Calculated properties

According to DFT (PBEsol), K3BrCl2F6 (space group C2/m) has a mean electronic dielectric constant ε∞ of 2.167 and a mean long-wavelength refractive index of 1.472. According to DFT (PBEsol), ZnCd2MgTe4 (space group R3m) has a Debye characteristic temperature from elastic data of 175.3 K. At the HSE06 hybrid DFT level, LuAlWO6 (space group P312) (on the lattice of LaAlWO6) shows a calculated smallest direct gap of 4.578 eV. According to DFT-LDA, WOCl4 (space group I4) has a calculated smallest direct gap of 1.911 eV.